First-principles data

Compound	Space group	Functional	Remark	Mixing energy relative to AlN and AlP in the Fm-3m structure [meV per atom]
Al4PN3	Pm-3m, cubic	HSE06 hybrid DFT	doubtful: the cell and its end members may not have kept one structure	597.6